DFT results

At the GGA-PBEsol level, In2AlP3 (indium aluminum phosphide) (I-4m2, tetragonal) shows a bulk elastic modulus of 73 GPa.
According to HSE06@PBE, In2GaP3 (indium gallium phosphide) (Imm2, orthorhombic) (under uniaxial strain of +1.5% in the [100] direction) has a calculated lowest direct bandgap of 1.754 eV.
At the HSE level, vacancy-ordered double perovskite Rb2TeCl6 shows a calculated lowest direct bandgap of 3.694 eV.
According to r²SCAN, Pb2ZrSnO6 (lead zirconium tin oxide) (Amm2, orthorhombic) ((100) plane strained biaxially by -3%) has a maximum first-shell O–neighbour separation r_max of 2.132 Å and a strain perpendicular to the (100) plane of 1.979 %.
According to PBE+D3(BJ), Sn3S5Se (P3m1, trigonal) ((0001) plane strained biaxially by -1.5%) has a volume of 23 Å³ per atom.
According to GFN1-xTB (tight binding), InB7P8 (Pmm2) has a volume of 17 Å³ per atom.
According to GGA-PBE, WSe3 (tungsten selenide) (P4/ncc, tetragonal) has a volume of 30 Å³ per atom.
At the GGA-PBE level, GaBBi2 (P3m1) (-0.8% biaxial strain in the (0001) plane) shows a calculated band gap of 0.0 eV.